Calculated properties

r2SCAN meta-GGA gives ruthenium in an interstitial position in GaAl₃P₄ in #215 (chemically ordered alloy) a distance from the Ru atom to its nearest neighbour, Al (charge +2) of 2.53 Å, a distance from the Ru atom to its nearest neighbour, Al (charge +1) of 2.50 Å and a distance from the Ru atom to its nearest neighbour, Al (charge 0) of 2.48 Å.

PW6B95-D3(BJ)//ωB97X-D3(BJ) gives the gas-phase ligand exchange Rh(acac)(cod) + Al(CH3)2Cl → Rh(cod)Cl + Al(acac)(CH3)2 (acac: acetylacetonate, cod: 1,5-cyclooctadiene) (remark: not checked against measurements) a reaction enthalpy at 298 K of -49.8 kJ/mol.

HSE06 ΔSCF on r2SCAN+rVV10 geometries gives a Cl atom (in Cl2H2NV; bonded to V; one of 2 alike) of the adsorbed product of the step O-VCl3* + NH3 → O-VCl2(NH2)* + HCl (earlier: VCl4 binds at O-H and loses Cl as HCl) on SiO₂(101) (α-cristobalite, single SiOH: 4.9 nm⁻²) (adsorbate coverage of 0.61 per nm²) (remark: its lab check passed, but had no case like this; the product may have lower forms) a core-level Cl 2p3/2 binding energy (from the vacuum level of the adsorbate-free surface, calibrated to one measured line) of 204.95 eV.

PBEsol on HSE06 geometries predicts that a pair made of tungsten substituting for hafnium and hydrogen in an interstitial position in HZO in #7 (polar orthorhombic phase, Hf and Zr in alternate (001) planes, charge +1, spin 1, about C1 symmetry, nucleus: Zr with 7 O at 2.03 to 2.27 Å, 3.37 Å from the atom with the most spin) (remark: hardly checked against measurements for such a metal; the isotropic part is numerically unsure by about 3 MHz; the isotropic part lacks core polarization) has an isotropic ⁹¹Zr hyperfine coupling a of -9.46 MHz.

rev-vdW-DF2 gives HCOOH/Rh(111) (methylcyclopentadienyl precoverage 1.9 nm⁻²) (supercell area of 1.57 nm²) a net Bader charge on the adsorbate of -0.10 e, a work function change on adsorption of -0.12 eV and a highest harmonic wavenumber of the adsorbate of 2965 cm-1.

LAK on r2SCAN geometries predicts that In-site-doped InGaZnO₄ (R3m, Ge/(Ge + In) = 4 at.%, N_Ge = 4.9×10²⁰ cm⁻³) (non-SOC calculation, crystal with distinct Ga and Zn layers, ordered array of charge-neutral dopants, undoped lattice constants from r2SCAN) (remark: not checked against measurements) has a Fermi level above the conduction band edge (undoped host with as many electrons in rigid bands) of 0.762 eV and a density of states at the Fermi level (undoped host with as many electrons in rigid bands) of 1.2e+21 per eV per cm³.

r2SCAN on HSE06 geometries gives N on O's site next to Ta on Hf's site in monoclinic HfO2 in P21/c (charge -1, spin 1/2, on the O site with 4 Hf at a mean 2.20 Å, about C1 symmetry, nucleus: Hf with 6 O at 2.06 to 2.26 Å and 1 N at 2.11 Å, 3.48 Å from the atom with the most spin) a net spin on the atom (in its Voronoi cell) of 0.013 electrons.

optB88-vdW//rev-vdW-DF2 predicts that cleavage of hydrogen from surface-bound AlH₂F, with AlHF and H both staying adsorbed, on NiAl(100) terminated by aluminum (remark: the same calculation in rev-vdW-DF2 missed its lab check) has an activation barrier from the adsorbed reactant of 0.40 eV and an energy of the transition state relative to the gas-phase reactant of -2.17 eV.

RPBE//r2SCAN+rVV10 gives initially bare Ir(111), after adsorbing 15.7 H per nm² (0.76 nm² cell) (remark: r2SCAN+rVV10 missed its lab check on level shifts) a work function of 5.30 eV and a change in work function from the unmodified surface of -0.06 eV.

r2SCAN on r2SCAN+rVV10 geometries predicts that a substrate-free Hf₀.₅Zr₀.₅O₂ film with a thickness of 6 cation layers, cut parallel to the (111) plane of the polar Pca21 crystal (polar axis c, Hf and Zr in alternate planes, 1×2 cell, with 2 × (OH⁻ added on the positive face and H⁺ added on the negative face), doped with 1 Si for Hf per 91 Å² cell, dopants in the middle layers) (remark: not checked against measurements; sensitive to the arrangement of H; its sign can depend on which middle layer the dopants took) has a change on doping in the vacuum-level step (polarization's positive face minus polarization's negative face) of 0.00 eV.

RPBE + transition-state theory with a kT/h prefactor gives three-coordinated Si defect (2 × Si, 1 × O neighbors) near the interface of Si(001) with HfO₂ (0.4 Å into the Si from interface 1, the upper (001) face of Si against HfO2, total charge 0, reaction: Si-H → bare Si + H in a nearby bond) (remark: one path at one site in one model; the same calculation in HSE06 missed its lab check) a log10 of the zero-point-corrected forward rate per second (at 125 °C) of -19.1 and a log10 of the zero-point-corrected forward rate per second (at 400 °C) of -5.8.

r2SCAN meta-GGA gives an O atom (bonded to 3 Ga; 3.67 Å from the defect) at interstitial H (charge -1; as a hydroxyl; nearest metals Ga at 2.5 Å, Ga at 2.5 Å, Ga at 2.5 Å, Zn at 2.6 Å and Ga at 3.2 Å) in amorphous Ga-Zn oxide (Ga:Zn = 5:1) (remark: not checked against measurements; a learned potential made the glass; metals trap two of the electrons; without the cell's charged background, about 0.2 eV higher per unit of positive charge; with the core hole its sign may differ) an initial-state O 1s binding-energy shift (relative to its element's mean in the defect-free film) of 0.44 eV and an initial-state O 1s binding-energy shift (relative to the same atom without the defect) of 0.21 eV.